1. Ru(cod)(CO)3 adsorbed on Ru(0001) precovered with 7.5 O per nm², 1.59 nm² cell, cod: 1,5-cyclooctadiene: rev-vdW-DF2 (remark: a ligand is bound by another atom than usual) Bader charge on the adsorbate (net) -0.65 e, change in work function due to adsorption -1.06 eV, highest harmonic vibrational frequency of the adsorbate 3063 cm-1
2. InP (F-43m) with Sb on 1.56% of the P sites (3.1×10²⁰ cm⁻³), periodic array of neutral dopants, at the undoped r2SCAN+rVV10 lattice, no spin-orbit coupling: r2SCAN (remark: the same calculation in HSE06 missed its lab check) calculated dopant-induced band-gap change ΔEg between host-derived band edges -0.023 eV
3. gaseous SnMe2(SiH3), name: dimethyl(silyl)tin: binary-encounter-Bethe (BEB) theory on G0W0 levels//ωB97X-D3(BJ) (remark: this method missed its lab check) peak total electron-impact ionisation cross-section 16.2 Å²
4. amorphous In-Ga-Zn oxide (In:Ga:Zn = 1:1:4), H atom (neighbours Zn at 1.64 Å (which has 3 O), Zn at 1.67 Å (4 O); nearest O at 2.63 and 2.77 Å) at interstitial H (charge -1; as H on metal; nearest metals Zn at 1.6 Å, Zn at 1.7 Å, Ga at 3.0 Å, Ga at 3.1 Å and Zn at 3.6 Å): HSE06 on r2SCAN geometries (remark: such values missed their lab check, which had only other elements; a learned potential made the glass; usually not the lowest form at this charge) ²H C_Q 0.073 MHz, quadrupole asymmetry parameter η 0.35